| Formula | Symmetry | Method | Bulk modulus [GPa] |
|---|---|---|---|
| Nb2V3Al intermetallic | No. 194 | DFT (PBEsol) | 183 |
| ordered Hf0.5Ti0.5In0.5Al0.5 | No. 139 | PET-OMAD-S (machine-learned potential) | 104 |
| V2TiMoS8 | Pmm2 | rVV10 | 52 |
| calcium copper silicide CaCu2Si | No. 166 | DFT (PBEsol) | 73 |
| Ti2TaSi4Ge2 | C2 | r2SCAN meta-GGA | 156 |
| Ca3Mg2Ga4 intermetallic | No. 12 | DFT (PBEsol) | 37 |
| VFe3Mn2Ge2N2 | No. 42 | SevenNet-0 (machine-learned potential) | 142 |
| Sc3Co2Pd | P4/mmm | SevenNet-0 (machine-learned potential) | 132 |
| Na3Sr3AsPSb | No. 174 | MACE-MPA-0+D3(BJ) (machine-learned potential) | 40 |
| ordered Cs2K0.5Na0.5As | No. 187 | PET-OMat-S (machine-learned potential) | 10 |
| K2TeIBr3 | Fmm2 | r2SCAN meta-GGA | 11 |
| Zr2TiCo3Cu6 | Fmmm | DFT (PBEsol) | 174 |
| Fe2Pd3Ni7 | Cmmm | PET-OMat-S (machine-learned potential) | 140 |
| La3Al2Ga2 intermetallic | No. 71 | DFT (PBEsol) | 53 |
| Zr4CoNi3Bi4 | P-43m | DFT (PBEsol) | 121 |
| Ag2ZnSiSe2Te2 | No. 42 | PET-OMAD-S (machine-learned potential) | 53 |